Computed values

## SbBiTeSe2 in Cm, monoclinic
vdW-DF3-opt2 results
remark: doubtful
conduction-band effective mass: 0.15 mₑ

## LiInS2 in P-4m2, tetragonal
PBEsol+D3(BJ) results
conduction-band effective mass: 0.22 mₑ

## InBiV2O8 in I-4m2, tetragonal
mBEEF results
remark: doubtful
conduction-band effective mass: 3.73 mₑ

## GaVO4 in Cmcm, orthorhombic
r2SCAN+D3(BJ) results
remark: doubtful
conduction-band effective mass: 3.39 mₑ

## Ba2ZrPdO6 in Fm-3m, cubic
r2SCAN meta-GGA results
remark: doubtful
conduction-band effective mass: 0.38 mₑ

## Tl3IBr2 in Immm, orthorhombic
DFT (PBEsol) results
remark: doubtful
conduction-band effective mass: 0.29 mₑ

## AlNbO4 in F-43m, cubic
AM05 results
conduction-band effective mass: 2.38 mₑ

## Cs2Cu2Cl2IBr in Amm2, orthorhombic
BEEF-vdW results
conduction-band effective mass: 0.34 mₑ

## Mg2ZnCd3Se4Te2 in Cm
r2SCAN meta-GGA results
conduction-band effective mass: 0.13 mₑ

## Ca2MgPAs in Cmc21
DFT-LDA results
conduction-band effective mass: 0.33 mₑ

## CaAsS3 in R-3
SG4 results
conduction-band effective mass: 0.78 mₑ

## Be2Ge2PAs3 in C2
DFT-LDA results
conduction-band effective mass: 0.32 mₑ